Crystal	Case	Functional	Remark	Result
non-crystalline In–Ga–Zn oxide with [In]:[Ga]:[Zn] = 2:2:1	O atom (bonded to 1 In and 3 Ga at 1.86 to 2.29 Å), defect-free, quenched sample 1	r²SCAN	such values missed their lab check; a learned potential made the glass	quadrupole coupling C_Q of ¹⁷O -1.73 MHz; field-gradient asymmetry η 0.18
non-crystalline In–Ga–Zn oxide with [In]:[Ga]:[Zn] = 10:1:1	O atom (bonded to 2 In and 1 Ga; 2.94 Å from the defect) at an O vacancy (charge 0; the missing O was bonded to 3 In; nearest metals In at 1.4 Å, In at 2.1 Å, In at 2.2 Å, In at 3.2 Å and In at 3.6 Å)	r²SCAN	such values missed their lab check; a learned potential made the glass	quadrupole coupling C_Q of ¹⁷O 5.55 MHz; field-gradient asymmetry η 0.44
amorphous-phase Ga2O3	O atom (bonded to 3 Ga at 1.90 to 2.01 Å), defect-free, quenched sample 3	HSE06 on r2SCAN geometries	such values missed their lab check; a learned potential made the glass	quadrupole coupling C_Q of ¹⁷O 7.22 MHz
amorphous In-Ga oxide (In:Ga = 1:1)	O atom (bonded to 3 In and 1 Ga; 3.01 Å from the defect) at interstitial H (charge +1; as a hydroxyl; nearest metals Ga at 2.4 Å, In at 2.6 Å, Ga at 2.9 Å, In at 3.0 Å and In at 3.2 Å)	HSE06 on r2SCAN geometries	such values missed their lab check; a learned potential made the glass	quadrupole coupling C_Q of ¹⁷O 2.28 MHz
a-InGaO (In:Ga = 3:1)	O atom (bonded to 3 In and 1 Ga; 3.70 Å from the defect) at interstitial H (charge -1; as H on metal; nearest metals In at 1.8 Å, In at 1.9 Å, Ga at 2.8 Å, Ga at 3.2 Å and In at 3.5 Å)	LAK on r2SCAN geometries	such values missed their lab check; a learned potential made the glass; usually not the lowest form at this charge	quadrupole coupling C_Q of ¹⁷O 2.73 MHz
amorphous InGaZnO4 with a low mass density of 5.24 g cm⁻³	O atom (bonded to 2 In and 1 Ga; 2.17 Å from the defect) at interstitial H (charge +1; as a hydroxyl; nearest metals In at 2.4 Å, In at 2.6 Å, Ga at 2.9 Å, Ga at 3.0 Å and Zn at 3.2 Å)	LAK on r2SCAN geometries	such values missed their lab check; a learned potential made the glass	quadrupole coupling C_Q of ¹⁷O -2.96 MHz
a-InZnO (In:Zn = 1:1)	O atom (bonded to 3 In and 1 Zn; 3.09 Å from the defect) at an O vacancy (charge 0; the missing O was bonded to 3 In and 1 Zn; nearest metals Zn at 1.9 Å, In at 2.1 Å, In at 2.2 Å, In at 2.7 Å and Zn at 3.3 Å)	r²SCAN	such values missed their lab check; a learned potential made the glass; the structure isn't a minimum in HSE06; it may ionize in a larger cell	quadrupole coupling C_Q of ¹⁷O 3.66 MHz; field-gradient asymmetry η 0.71
amorphous In-Ga-Zn oxide (In:Ga:Zn = 1:2:1)	O atom (bonded to 2 In and 1 Ga; 3.78 Å from the defect) at interstitial H (charge -1; as a hydroxyl; nearest metals Ga at 2.4 Å, In at 2.5 Å, Ga at 2.8 Å, Ga at 2.9 Å and In at 3.0 Å)	LAK on r2SCAN geometries	such values missed their lab check; a learned potential made the glass; it may ionize in a larger cell; metals trap two of the electrons, and in HSE06 such forms are almost never as stable as charge +1; includes a lasting rearrangement of the glass	quadrupole coupling C_Q of ¹⁷O 4.66 MHz
a-InGaO (In:Ga = 2:1)	O atom (bonded to 2 In and 1 Ga at 1.84 to 2.15 Å), defect-free, quenched sample 1	r²SCAN	such values missed their lab check; a learned potential made the glass	quadrupole coupling C_Q of ¹⁷O 3.49 MHz; field-gradient asymmetry η 0.59
amorphous In2O3	O atom (bonded to 3 In; 2.31 Å from the defect) at interstitial H (charge -1; as H on metal; nearest metals In at 1.8 Å, In at 1.9 Å, In at 2.8 Å, In at 2.9 Å and In at 3.5 Å)	LAK on r2SCAN geometries	such values missed their lab check; a learned potential made the glass; usually not the lowest form at this charge	quadrupole coupling C_Q of ¹⁷O 4.22 MHz
non-crystalline In–Ga–Zn oxide with [In]:[Ga]:[Zn] = 1:3:6	O atom (bonded to 2 Ga and 1 Zn; 2.09 Å from the defect) at interstitial H (charge -1; as a hydroxyl; nearest metals Ga at 2.4 Å, Zn at 2.5 Å, Zn at 2.6 Å, Zn at 2.7 Å and Ga at 2.9 Å)	HSE06 on r2SCAN geometries	such values missed their lab check; a learned potential made the glass; metals trap two of the electrons, and in HSE06 such forms are almost never as stable as charge +1; includes a lasting rearrangement of the glass	quadrupole coupling C_Q of ¹⁷O 3.82 MHz
amorphous In-Ga-Zn oxide (In:Ga:Zn = 5:1:3)	O atom (bonded to 2 In and 2 Zn; 3.14 Å from the defect) at an O vacancy (charge +2; the missing O was bonded to 3 In and 1 Zn; nearest metals In at 2.3 Å, In at 2.7 Å, Zn at 2.7 Å, In at 2.8 Å and In at 3.4 Å)	r²SCAN	such values missed their lab check; a learned potential made the glass; includes a lasting rearrangement of the glass	quadrupole coupling C_Q of ¹⁷O 3.09 MHz; field-gradient asymmetry η 0.43
non-crystalline In–Ga–Zn oxide with [In]:[Ga]:[Zn] = 1:3:2	O atom (neighbours Ga at 1.82 Å (which has 4 O), Ga at 1.87 Å (5 O), Zn at 2.01 Å (5 O); 3.31 Å from the defect) at an O vacancy (charge +2; the missing O was bonded to 1 In, 1 Ga and 1 Zn; nearest metals In at 2.4 Å, Zn at 2.4 Å, Ga at 3.2 Å, Ga at 3.3 Å and In at 3.4 Å)	LAK on r2SCAN geometries	such values missed their lab check; a learned potential made the glass; includes a lasting rearrangement of the glass	quadrupole coupling C_Q of ¹⁷O 5.30 MHz; field-gradient asymmetry η 0.41
a-InZnO (In:Zn = 2:1)	O atom (bonded to 3 In and 1 Zn; 2.97 Å from the defect) at an O vacancy (charge +2; the missing O was bonded to 3 In; nearest metals In at 2.2 Å, In at 2.4 Å, In at 2.6 Å, In at 3.2 Å and Zn at 3.3 Å)	LAK on r2SCAN geometries	such values missed their lab check; a learned potential made the glass	quadrupole coupling C_Q of ¹⁷O -2.18 MHz
amorphous In-Ga-Zn oxide (In:Ga:Zn = 1:1:2)	O atom (bonded to 2 In and 2 Zn; 3.56 Å from the defect) at interstitial H (charge -1; as H on metal; nearest metals Zn at 1.7 Å, In at 1.9 Å, Ga at 2.9 Å, Zn at 3.4 Å and Zn at 3.5 Å)	HSE06 on r2SCAN geometries	such values missed their lab check; a learned potential made the glass; usually not the lowest form at this charge	quadrupole coupling C_Q of ¹⁷O 1.56 MHz
a-GaZnO (Ga:Zn = 5:1)	O atom (bonded to 3 Ga at 1.85 to 1.97 Å) (the lower in coupling of 2 such), defect-free, quenched sample 2	HSE06 on r2SCAN geometries	such values missed their lab check; a learned potential made the glass	quadrupole coupling C_Q of ¹⁷O 5.94 MHz
non-crystalline In–Ga–Zn oxide with [In]:[Ga]:[Zn] = 2:1:3	O atom (bonded to 1 In, 1 Ga and 1 Zn at 1.82 to 2.05 Å), defect-free, quenched sample 1	LAK on r2SCAN geometries	such values missed their lab check; a learned potential made the glass	quadrupole coupling C_Q of ¹⁷O 4.41 MHz
non-crystalline In–Ga–Zn oxide with [In]:[Ga]:[Zn] = 2:1:2	O atom (neighbours In at 2.11 Å (which has 6 O), In at 2.11 Å (6 O), In at 2.14 Å (5 O); 3.44 Å from the defect) at interstitial H (charge -1; as H on metal; nearest metals In at 1.9 Å, In at 2.0 Å, Zn at 3.1 Å, Zn at 3.2 Å and In at 3.3 Å)	r²SCAN	such values missed their lab check; a learned potential made the glass; the structure isn't a minimum in HSE06; usually not the lowest form at this charge	quadrupole coupling C_Q of ¹⁷O 4.73 MHz; field-gradient asymmetry η 0.17
non-crystalline In–Ga–Zn oxide with [In]:[Ga]:[Zn] = 3:1:2	O atom (bonded to 2 In and 2 Zn at 1.94 to 2.42 Å), defect-free, quenched sample 2	r2SCAN with semicore states	such values missed their lab check; a learned potential made the glass	quadrupole coupling C_Q of ¹⁷O -2.66 MHz
amorphous Ga-Zn oxide (Ga:Zn = 1:5)	O atom (bonded to 4 Zn; 2.60 Å from the defect) at interstitial H (charge -1; as H on metal; nearest metals Ga at 1.6 Å, Zn at 2.0 Å, Zn at 2.8 Å, Zn at 2.9 Å and Zn at 3.1 Å)	LAK on r2SCAN geometries	such values missed their lab check; a learned potential made the glass; usually not the lowest form at this charge; includes a lasting rearrangement of the glass	quadrupole coupling C_Q of ¹⁷O 1.89 MHz
amorphous In-Ga-Zn oxide (In:Ga:Zn = 1:4:1)	O atom (bonded to 3 Ga; 2.63 Å from the defect) at interstitial H (charge -1; as H on metal; nearest metals Ga at 1.6 Å, Ga at 2.2 Å, Ga at 3.2 Å, Ga at 3.3 Å and In at 3.4 Å)	r²SCAN	such values missed their lab check; a learned potential made the glass; usually not the lowest form at this charge; includes a lasting rearrangement of the glass	quadrupole coupling C_Q of ¹⁷O 4.68 MHz; field-gradient asymmetry η 0.18
non-crystalline In–Ga–Zn oxide with [In]:[Ga]:[Zn] = 4:1:1	O atom (bonded to 4 In at 2.05 to 2.25 Å), defect-free, quenched sample 4	r²SCAN	such values missed their lab check; a learned potential made the glass	quadrupole coupling C_Q of ¹⁷O -2.06 MHz; field-gradient asymmetry η 0.58
non-crystalline In–Ga–Zn oxide with [In]:[Ga]:[Zn] = 5:1:6	O atom (bonded to 1 In and 3 Zn; 3.47 Å from the defect) at interstitial H (charge -1; as H on metal; nearest metals Zn at 1.7 Å, Zn at 1.8 Å, Zn at 2.7 Å, Zn at 3.1 Å and Zn at 3.2 Å)	r²SCAN	such values missed their lab check; a learned potential made the glass; usually not the lowest form at this charge	quadrupole coupling C_Q of ¹⁷O -2.82 MHz; field-gradient asymmetry η 0.89
amorphous In-Ga-Zn oxide (In:Ga:Zn = 4:2:3)	O atom (bonded to 2 In and 2 Zn; 3.91 Å from the defect) at interstitial H (charge -1; as H on metal; nearest metals In at 1.9 Å, In at 1.9 Å, Ga at 2.8 Å, Ga at 2.9 Å and In at 3.2 Å)	LAK on r2SCAN geometries	such values missed their lab check; a learned potential made the glass; usually not the lowest form at this charge	quadrupole coupling C_Q of ¹⁷O -0.93 MHz